DFT results

rutile tin dioxide (P42/mnm), substitutional In impurity at the Sn site complexed with a substitutional In impurity at the Sn site, charge -1, spin 1/2, about Cs symmetry, nucleus: Sn with 6 O at 2.03 to 2.09 Å, 3.71 Å from the atom with the most spin by HSE06 (remark: the isotropic part lacks core polarization) => a_iso(¹¹⁹Sn) 10.9 MHz, axial component b of the tin-119 hyperfine tensor (A∥ = A_iso + 2b) -0.44 MHz